Simulation summary

monoclinic CsRbLiSb (P2_1/m, #11) by r²SCAN -> bulk modulus 13 GPa
trigonal Ru6Al4CuNi (P3m1, #156) by PET-OMat-S (machine-learned potential) -> bulk modulus 186 GPa
monoclinic CdSbTe2Cl (C2/m, #12) by MACE-MPA-0 (machine-learned potential) -> bulk modulus 15 GPa
tetragonal YRhP (I4_1md, #109) by PET-OMat-S (machine-learned potential) -> bulk modulus 136 GPa
tetragonal NbRu5CoAl5 (I-4m2, #119) by r²SCAN -> bulk modulus 222 GPa
Cs2NaInF6 (Fm-3m) by HSE -> bulk modulus 35 GPa
tetragonal TaPd2Ni (I4/mmm, #139) by HSE -> bulk modulus 235 GPa
triclinic CuGaClBr3 (P1, #1) by r²SCAN -> bulk modulus 10 GPa
TiPt2S3Se3 (P3m1), on the lattice of HfPt2S3Se3 by rVV10 -> bulk modulus 37 GPa
rhombohedral La4Pb3 (R-3, #148) by PET-MAD-S 1.6 (machine-learned potential) -> bulk modulus 46 GPa
In5AlP4Sb2 (P3m1), on the lattice of In5AlAs4Sb2 by GGA-PBEsol -> bulk modulus 41 GPa
KScSSe (R3m) by r²SCAN -> bulk modulus 49 GPa